Compound & Symmetry & System & Method & Remark & Result & measured \\
\hline
trigonal ordered InSe0.5S0.5 & P-3m1 & 2D sheet, 2-layer stack & PBE+D3(BJ) & - & E_vac − E_CBM 4.76 eV & - \\
monoclinic Ge1 Si3 Sn2 & Cm & - & r2SCAN meta-GGA & - & hole eff. mass (directional harmonic avg.) 0.122 m0 & - \\
AlB2-type niobium diboride & - & Ti_Nb, +1.2% (0001) epitaxial strain, dopant fraction 1/8 & TPSS & doubtful: it includes the strain energy of another functional's geometry & substitution energy -1.20 eV & - \\
cubic MgO (magnesium monoxide) & Fm-3m & (001) facet, d_slab = 8.5 Å & HSEsol & - & E_vac − E_CBM 1.50 eV & MgO (Fm-3m): electron affinity = 1 eV \\
HfZr5Au2Ag & Fmm2 & - & SevenNet-0 (machine-learned potential) & - & compression modulus 113 GPa & - \\
rhombohedral In1 N4 Y3 & R-3m & Zr_Y (site 1 of 2), site fraction 1/12 & r2SCAN meta-GGA & - & substitution energy 0.22 eV & - \\
zinc-blende AlAs & F-43m & (110) surface, 6.0 Å film & DFT (PBEsol) & - & surface energy per unit area 0.86 J/m2 & - \\
orthorhombic MgTa2O6 (magnesium ditantalate) & Pmn21 & (110) facet, d_slab = 8.9 Å & HSE06@PBE & - & ionization potential (IP) 9.51 eV & - \\
GaAl2PAs2 & P3m1 & (11-20) surface, 7.9 Å film & DFT (PBEsol) & - & surface energy per unit area 0.80 J/m2 & - \\
hexagonal CaMgSi (calcium magnesium silicide) & P-6m2 & (11-20) facet, d_slab = 11.4 Å & vdW-DF-C09 & doubtful: it includes the strain energy of another functional's geometry & surface energy per unit area 1.12 J/m2 & - \\
rhombohedral ordered Hg0.5Zn0.5Te & R3m & (11-20) facet, d_slab = 11.3 Å & DFT-LDA & - & E_vac − E_CBM 4.58 eV & - \\
orthorhombic ordered Sn0.125Si0.875 & Cmm2 & (010) facet, d_slab = 19.0 Å, hydrogen termination & PW91 & - & E_vac − E_CBM 3.95 eV & - \\